Computed values

Q: What does r²SCAN+rVV10 give for a-Hf0.62Zr0.38O2 (remark: a learned potential made the glass)?
A: The volumetric mass density is 7.869 g/cm³, the Young's modulus is 141 GPa, the mean cation coordination number is 6.45, the avg. bond length is 2.116 angstrom and the energy of formation is -3.69 eV atom⁻¹.

Q: What does r²SCAN give for amorphous Fe82B12Zr6 (remark: a learned potential made the glass)?
A: The volumetric mass density is 7.406 g/cm³, the average number of nearest neighbors per atom is 12.3, the avg. bond length is 2.557 angstrom and the energy of formation is 0.0436 eV atom⁻¹.